First-principles data

AgH2Cl4 [P-1]
functional: r2SCAN+rVV10
magnetic moment per atom: 0.00 μ_B/atom

Fe2CeBa3O8 [P-3m1]
functional: r2SCAN+U
magnetic moment per atom: 0.00 μ_B/atom

VLuF6 [C2/m]
functional: r2SCAN+U
magnetic moment per atom: 0.25 μ_B/atom

Mn4Ca3SrO12 [Pm]
functional: r2SCAN+U
magnetic moment per atom: 0.00 μ_B/atom

ThMnBr6 [P-31m]
functional: r2SCAN+U+rVV10
magnetic moment per atom: 0.00 μ_B/atom

VCs2I6 [R-3m]
functional: r2SCAN+U+rVV10
magnetic moment per atom: 0.00 μ_B/atom

RhRb7O6 [Ibam]
functional: r²SCAN
magnetic moment per atom: 0.00 μ_B/atom

PaMn2AcO8 [I-4]
functional: r2SCAN+U
magnetic moment per atom: 0.00 μ_B/atom

Fe4EuKP4 [P4/mmm]
functional: r²SCAN
magnetic moment per atom: 0.00 μ_B/atom

Fe2Ra3O6 [I4/mmm]
functional: r2SCAN+U
magnetic moment per atom: 0.00 μ_B/atom

Co4Mn3Cr [I4/mmm]
functional: r²SCAN
magnetic moment per atom: 1.61 μ_B/atom

V2CoNi2O8 [Cmce]
functional: r2SCAN+U
magnetic moment per atom: 0.54 μ_B/atom